Computed values

| crystal | case | method | remark | ΔE_rxn of O vacancy filling (½Cl2 reference, charge 0 → +1, EF = EC, negative when favored) [eV] | ΔE_rxn of O vacancy filling (½Cl2 reference, charge +2 → +1, EF = EC, negative when favored) [eV] |
|---|---|---|---|---|---|
| one Cl atom replacing one O atom in a-InGaZnO4 at a reduced density of 5.24 g/cm³ | at an O site originally bonded to Ga at 1.84 Å, Ga at 1.84 Å, Zn at 2.04 Å | HSE06 hybrid DFT | a learned potential made the glass; not checked against measurements; one site in one model | -1.43 | -2.39 |